Simulation summary

- BaSrMgAs2 (space group Cmc21), holes: HSE06 with spin–orbit coupling highest power factor normalised by the relaxation time at 300 K with a Seebeck coefficient of magnitude no less than 100 microvolts per K 6.0 ×10¹⁰ W/(m K² s)
- wurtzite zinc telluride (space group No. 186), CB electrons: PBEsol on HSE06 bands with spin–orbit coupling m*_cond ∥ a at T = 300 K 0.14 m_e, conductivity effective mass m*σ along c (T = 300 K) 0.11 m_e
- half-Heusler TiPtSn, at 600 K: r2SCAN cubic anharmonicity of the forces at classical thermal amplitudes as a percentage of the harmonic term 21, percentage contribution of four-phonon processes to the scattering of heat-carrying phonons 9, tunnelling contribution as a percentage of thermal conductivity 1
- CuHg₂AlS₄ (space group No. 82): r2SCAN high-frequency dielectric constant ε∞ 8.45, lattice contribution to the static dielectric constant 7.91, n 2.91, Δn 0.125, reflectance in the transparent region below the gap 0.238, electronic polarizability αe 29.7 Å³ per formula unit
- AgHg₂AlSe₄ (space group No. 121), CB electrons: r2SCAN with spin–orbit coupling (remark: The undoped crystal's own electrons and holes change the coefficient by 10 μV/K or more up to 10¹⁸ per cm³ at 600 K and up to 10¹⁸ at 900 K, and the second set's often at heavier doping and lower temperature too. Those values hang on the gap, and on giving electrons and holes the same relaxation time. r2SCAN usually makes a gap too narrow. HSE06 gives these bands a gap of 0.93 eV) maximum PF/τ at 300 K 0.94 ×10¹⁰ W/(m K² s), maximum PF/τ at 600 K 2.6 ×10¹⁰ W/(m K² s), maximum PF/τ at 900 K 5.0 ×10¹⁰ W/(m K² s)
- Y₃CuGeSe₇ (space group No. 173): r2SCAN shortest Cu–Se bond length 2.34 Å, shortest Ge–Se bond length 2.34 Å, shortest Y–Se bond length 2.85 Å
- CaPdTeO₆ (space group No. 163), CB electrons: r2SCAN with spin–orbit coupling (remark: The electrons are so heavy that they may hop rather than move in bands, which the calculation assumes) maximum PF/τ at 300 K 20 ×10¹⁰ W/(m K² s), maximum PF/τ at 600 K 24 ×10¹⁰ W/(m K² s), maximum PF/τ at 900 K 24 ×10¹⁰ W/(m K² s)
- orthorhombic yttrium orthoferrite (space group No. 62): r2SCAN+U and HSE06 total (electronic + ionic) dielectric constant 24.2